Computed values

r2SCAN+rVV10 predicts that a top Si atom (originally bonded to 3 N and 1 F) carrying 1 CH3COO (the surface has 1 F fewer) on β-Si3N4(0001) slab whose surface carries 6.0 F atoms and 6.0 NH species per nm² (lateral cell area of 1.50 nm²) has a net Bader charge on the Si atom of 3.25 e, a sum of the Bader charges of the ligands of -0.85 e, an outward movement of the Si atom of 0.01 Å, a shortest bond length between the Si atom and the surface of 1.69 Å and a number of surface bonds retained by the Si atom of 3.